{"formula": "amorphous Ga-Zn oxide (Ga:Zn = 1:1)", "case": "Zn atom (bonded to 4 O; 2.56 Å from the defect) at interstitial H (charge -1; as a hydroxyl; nearest metals Zn at 2.2 Å, Zn at 2.3 Å, Ga at 2.4 Å, Ga at 2.5 Å and Zn at 2.6 Å)", "xc": "HSE06 on r2SCAN geometries", "remark": "such values missed their lab check; a learned potential made the glass; metals trap two of the electrons; includes a lasting rearrangement of the glass", "⁶⁷Zn C_Q [MHz]": 20.8}
{"formula": "amorphous Ga-Zn-O with Ga:Zn = 1:5", "case": "Zn atom (bonded to 3 O; to 4 O without the defect; 2.83 Å from the defect) at an O vacancy holding one H (charge +1; as H on metal; the missing O was bonded to 1 Ga and 3 Zn; nearest metals Ga at 1.8 Å, Zn at 2.1 Å, Zn at 2.6 Å, Zn at 2.8 Å and Ga at 3.2 Å)", "xc": "HSE06 on r2SCAN geometries", "remark": "such values missed their lab check; a learned potential made the glass", "⁶⁷Zn C_Q [MHz]": 59.9}
{"formula": "amorphous In-Zn-O with In:Zn = 1:2", "case": "Zn atom (bonded to 4 O; 2.49 Å from the defect) at an O vacancy (charge +2; the missing O was bonded to 4 Zn; nearest metals Zn at 2.0 Å, Zn at 2.1 Å, Zn at 2.3 Å, Zn at 2.5 Å and Zn at 3.5 Å)", "xc": "HSE06 on r2SCAN geometries", "remark": "such values missed their lab check; a learned potential made the glass; includes a lasting rearrangement of the glass; the sign means little, as η is near 1", "⁶⁷Zn C_Q [MHz]": -22.3}
{"formula": "a-InGaZnO (In:Ga:Zn = 1:3:6)", "case": "Zn atom (bonded to 4 O; 3.33 Å from the defect) at an O vacancy (charge +2; the missing O was bonded to 2 Ga and 1 Zn; nearest metals Ga at 1.6 Å, Ga at 2.0 Å, Zn at 2.4 Å, Ga at 3.3 Å and Zn at 3.3 Å)", "xc": "LAK on r2SCAN geometries", "remark": "such values missed their lab check; a learned potential made the glass; includes a lasting rearrangement of the glass", "⁶⁷Zn C_Q [MHz]": 39.4}
{"formula": "a-InGaZnO (In:Ga:Zn = 1:1:2)", "case": "Zn atom (bonded to 4 O; 3.89 Å from the defect) at an O vacancy with one H 2.1 Å away (charge -1; as H on metal; the missing O was bonded to 2 Ga and 1 Zn; the metals nearest to the vacant site are Ga at 1.4 Å, Ga at 1.4 Å, Zn at 2.1 Å, In at 3.1 Å and Zn at 3.1 Å)", "xc": "LAK on r2SCAN geometries", "remark": "such values missed their lab check; a learned potential made the glass; metals trap two of the electrons, and in HSE06 such forms are almost never as stable as charge +1; the sign means little, as η is near 1", "⁶⁷Zn C_Q [MHz]": -17.6}
{"formula": "amorphous Ga-Zn-O with Ga:Zn = 1:2", "case": "Zn atom (bonded to 4 O; 3.72 Å from the defect) at an O vacancy with one H 2.8 Å away (charge -1; as H on metal; the missing O was bonded to 3 Ga; the metals nearest to the vacant site are Ga at 1.5 Å, Ga at 1.6 Å, Ga at 2.5 Å, Zn at 3.3 Å and Zn at 3.7 Å)", "xc": "HSE06 on r2SCAN geometries", "remark": "such values missed their lab check; a learned potential made the glass; metals trap two of the electrons, and in HSE06 such forms are almost never as stable as charge +1", "⁶⁷Zn C_Q [MHz]": 21.4}
{"formula": "a-InGaZnO (In:Ga:Zn = 2:1:3)", "case": "Zn atom (bonded to 4 O; 3.23 Å from the defect) at an O vacancy (charge +2; the missing O was bonded to 2 Ga and 2 Zn; nearest metals Ga at 2.1 Å, Zn at 2.2 Å, Zn at 2.4 Å, Ga at 2.4 Å and Zn at 3.2 Å)", "xc": "HSE06 on r2SCAN geometries", "remark": "such values missed their lab check; a learned potential made the glass", "⁶⁷Zn C_Q [MHz]": 25.2}
{"formula": "amorphous In-Ga-Zn oxide (In:Ga:Zn = 2:1:2)", "case": "Zn atom (neighbours O at 1.90, 1.94 and 2.06 Å; H at 1.60 Å; nearest metal Ga at 2.93 Å; 1.6 Å from the defect) at interstitial H (charge -1; as H on metal; nearest metals Zn at 1.6 Å, Ga at 1.8 Å, In at 2.8 Å, In at 3.1 Å and In at 3.3 Å)", "xc": "r²SCAN", "remark": "such values missed their lab check; a learned potential made the glass; usually not the lowest form at this charge; the sign means little, as η is near 1", "⁶⁷Zn C_Q [MHz]": -21.3, "quadrupolar asymmetry": 0.94}
{"formula": "amorphous In-Zn oxide (In:Zn = 1:1)", "case": "Zn atom (neighbours O at 1.91, 1.94, 2.16 and 2.26 Å; nearest metal Zn at 2.87 Å; 1.75 Å from the defect) at an O vacancy (charge +2; the missing O was bonded to 3 In and 1 Zn; nearest metals Zn at 1.8 Å, In at 2.5 Å, In at 2.7 Å, In at 2.7 Å and Zn at 3.0 Å)", "xc": "r²SCAN", "remark": "such values missed their lab check; a learned potential made the glass; includes a lasting rearrangement of the glass", "⁶⁷Zn C_Q [MHz]": 43.9, "quadrupolar asymmetry": 0.77}
{"formula": "amorphous In-Zn oxide (In:Zn = 1:5)", "case": "Zn atom (bonded to 4 O; 3.91 Å from the defect) at interstitial H (charge +1; as a hydroxyl; nearest metals Zn at 2.3 Å, Zn at 2.4 Å, Zn at 2.5 Å, Zn at 2.6 Å and Zn at 3.1 Å)", "xc": "r²SCAN", "remark": "such values missed their lab check; a learned potential made the glass", "⁶⁷Zn C_Q [MHz]": -18.9, "quadrupolar asymmetry": 0.72}
{"formula": "a-InGaZnO (In:Ga:Zn = 1:3:2)", "case": "Zn atom (bonded to 4 O; 2.77 Å from the defect) at an O vacancy with one H 3.9 Å away (charge -1; as H on metal; the missing O was bonded to 1 Ga and 3 Zn; the metals nearest to the vacant site are Ga at 1.6 Å, Zn at 1.6 Å, Ga at 2.0 Å, Ga at 3.2 Å and Ga at 3.3 Å)", "xc": "LAK on r2SCAN geometries", "remark": "such values missed their lab check; a learned potential made the glass; it may ionize in a larger cell; metals trap two of the electrons, and in HSE06 such forms are almost never as stable as charge +1", "⁶⁷Zn C_Q [MHz]": -22.2}